Simulation summary

Compound	Space group	Theory	Remark	ΔE_mix vs. Pmm2 Rb2PdF2Br2 and Pmm2 Rb2PdF2I2 [meV/atom]
Br1 F2 I1 Pd1 Rb2	Pm	HSE06 hybrid DFT	doubtful: it includes the strain energy of another functional's geometry	0.778